Simulation summary

Q: What does DFT (r2SCAN) give for V_O near the orthorhombic HfO2(100)/amorphous SiO2 interface (within orthorhombic-phase HfO2 at a distance of 0.3 Å from interface 1) (remark: one site in one model; shallow levels aren't counted)?
A: The stable charge with the Fermi level at the VBM of orthorhombic HfO2 is 2 e and the stable charge with the Fermi level at the CBM of orthorhombic HfO2 is -2 e.